Computed values

r²SCAN gives YTl (P4/mmm) a magnetization M of 0.0 μB per atom. optB86b-vdW predicts that RbSbSe3 (C2/m) has a magnetization M of 0.0 μB per atom. r²SCAN+rVV10 gives RuRbCl6 (#15) a max. atomic moment of 1.76 Bohr magnetons, a magnetisation μ0M of 0.00 T and an energy by which FM order is favored over the best competing order of -17 meV per magnetic atom. r²SCAN with independent particles and G0W0's gap gives Ca2GeSiN4 (#82) (gap: G0W0, wavelength: 589, thickness: 500) a polarization-dependent absorption edge shift of 0.34 eV, an optical absorption coefficient α at 589 nm of 0.00 per μm, an ion-clamped dielectric constant within the independent-particle approximation (IPA) of 4.51 and a reciprocal dispersive power of 33.7. r²SCAN predicts that Zn3Co (#221) has a ΔEf of 0.0 eV per atom. PET-OMat corrected by r²SCAN, by classical dynamics at 300 K gives UO3 (uranium trioxide) (#62) (temperature: 1200) an αL(300 K) from MD with a DFT-corrected MLIP of -3.7 10⁻⁶/K. r²SCAN predicts that PdCsO2 (#63) has a shear modulus of 10 GPa and an E-modulus of 28 GPa. r²SCAN+U predicts that FeNi2OF5 (#109) has a cell volume per atom of 11 Å^3/atom. r²SCANh gives Bi3NaO4Br2 (#38) a ΔEf of -1.4 eV per atom. r²SCAN predicts that Bi5Y3Se12 (#6) has a mass per unit volume of 6.21 g/cm3, an E_compound − E_competing phases of 23 meV per atom and a cohesive energy of 3.78 eV per atom. r²SCAN predicts that Th5Y2O13 (#1) has a cell volume per atom of 15 Å^3/atom. r²SCAN gives AlZn2NaS4 (#121) a computed smallest direct band-gap energy Eg,dir of 3.00 eV. GGA-PBE predicts that Gd2CS (#194) has a mass per unit volume of 7.45 g/cm3, an E_compound − E_competing phases of 36 meV per atom, a cohesive energy of 5.77 eV per atom and a density of states at the Fermi level of 0.05 per eV per atom. GGA-PBE predicts that LaRuGe (P4/nmm) has a mass per unit volume of 7.74 g/cm3, an E_compound − E_competing phases of -28 meV per atom, a cohesive energy of 5.58 eV per atom and a density of states at the Fermi level of 0.84 per eV per atom. r²SCAN linear response gives rock-salt cobalt(II) oxide (transition: Néel) a Curie-Weiss temperature from linear response of -146 K, a magnon bandwidth from linear-response theory of 104 meV and a linear-response magnon speed of 27.1 km/s. Measurements on it find a Curie-Weiss temperature of -330 K (MgO type). r²SCAN gives In5CoLa (#123) a max. atomic moment of 0.89 Bohr magnetons, a magnetisation μ0M of 0.00 T, a spin polarization ratio at the Fermi energy (absolute value) of 0.0 % and an energy by which FM order is favored over the best competing order of -11 meV per magnetic atom.